InAlO3 [Cm] was studied in SevenNet-0 (machine-learned potential), where its Debye characteristic temperature from elastic data equals 379.4 K.

Within SevenNet-l3i5 (machine-learned potential), monoclinic InGaAl2O6 [Cm] is found to have a Debye characteristic temperature from elastic data of 557.2 K.

orthorhombic TaW6 [Fmmm] was studied in GGA-PBEsol, where its Debye characteristic temperature from elastic data equals 360.5 K.

Within SevenNet-l3i5 (machine-learned potential), rhombohedral Mg3CdZn4O8 [R-3m] is found to have a Debye characteristic temperature from elastic data of 475.4 K.

Within GGA-PBEsol, monoclinic BaThTe4 [C2/m] is found to have a Debye characteristic temperature from elastic data of 176.2 K.

Within GGA-PBEsol, monoclinic In3GaPAs2Sb [Pm] (remark: doubtful) is found to have a Debye characteristic temperature from elastic data of 252.9 K.

Within PET-OMAD-S (machine-learned potential), cubic La4P3N [Pm-3m] is found to have a Debye characteristic temperature from elastic data of 263.4 K.

tetragonal Si2SnGe [P-4m2] was studied in GGA-PBE, where its Debye characteristic temperature from elastic data equals 365.3 K.